With HSE06//r²SCAN+rVV10, we obtain for β-Si$_{3}$N$_{4}$(10-10) (4.5 NH$_{2}$/nm², 4.5 NH/nm²) after Cl substitution of 4.5 NH$_{2}$/nm² (cell area 1.32 nm²) a change in the vacuum level from the unmodified surface, with potentials aligned deep in the slab of 1.64 eV.